{"compound": "Pb4SSeTe2", "space_group": "C2/m", "system": "-1.5% [100] uniaxial strain", "method": "rev-vdW-DF2", "volume [Å³ per atom]": 32.3}
{"compound": "IrCo3GeSi3", "space_group": "R3", "system": "at 10 GPa", "method": "SevenNet-l3i5 (machine-learned potential)", "volume [Å³ per atom]": 11.4}